DFT results

At the PET-OMat-S (machine-learned potential) level, the (010) surface of Ni3In2Bi2 (C2/m) (10.4 Å film) shows a γ_surf of 0.82 J/m^2.

At the PET-MAD-S 1.6 (machine-learned potential) level, the (010) surface of Mo-Al compound Mo₃Al (Immm) (slab thickness = 6.6 Å) shows a γ_surf of 2.75 J/m^2.

According to GGA-PBEsol, the (010) surface of TaVF (Cm) (7.6 Å film) (remark: doubtful: it includes the strain energy of another functional's geometry) has a γ_surf of 1.88 J/m^2.

At the EAM (force field) level, the (001) surface of iron (Fe) (Fm3̄m) (slab thickness = 18.7 Å) shows a γ_surf of 1.57 J/m^2. When Fe (α (bcc), Im-3m) is measured, the mean surface energy is 2.2 J/m².